Calculated properties

InTeS (P2<sub>1</sub>/c, No. 14), n-type carriers by HSE06 + spin-orbit coupling → Seebeck coefficient S at T = 900 K and doping concentration 1e+18 cm⁻³ -38 μV K⁻¹, Seebeck coefficient S at T = 900 K and doping concentration 1e+19 cm⁻³ -182 μV K⁻¹, Seebeck coefficient S at T = 900 K and doping concentration 1e+20 cm⁻³ -170 μV K⁻¹
PbTe (P6<sub>3</sub>/mmc, No. 194), n-type carriers by r2SCAN + spin-orbit coupling (remark: The undoped crystal's own electrons and holes change the coefficient by 10 μV/K or more up to 10¹⁹ per cm³ at 300 K, up to 10²⁰ at 600 K and up to 10²⁰ at 900 K, and the second set's often at heavier doping and lower temperature too. Those values, of which some even have their sign reversed, hang on the overlap, and on giving electrons and holes the same relaxation time. r2SCAN can close a real gap. HSE06 gives these bands no gap) → Seebeck coefficient S at T = 900 K and doping concentration 1e+18 cm⁻³ 1 μV K⁻¹, Seebeck coefficient S at T = 900 K and doping concentration 1e+19 cm⁻³ -3 μV K⁻¹, Seebeck coefficient S at T = 900 K and doping concentration 1e+20 cm⁻³ -45 μV K⁻¹, Seebeck coefficient S at T = 900 K and doping concentration 1e+21 cm⁻³ -64 μV K⁻¹